Computed values

all-amorphous Al2O3-on-In3GaZn2O8 stack, O vacancy (charge 0; 3.3 Å into the amorphous Al2O3 from the interface; nearest its centre are Al at 1.8 Å, Al at 1.8 Å and Al at 1.9 Å) in a stack | PBEsol on HSE06 geometries (remark: atoms' shifts narrowly missed their lab check; one small model of the interface) | initial-state contribution to the defect-induced O 1s binding-energy shift of an atom 3.3 Å from the defect's center: 0.06 eV | initial-state contribution to the defect-induced O 1s binding-energy shift of an atom 3.7 Å from the defect's center: 0.11 eV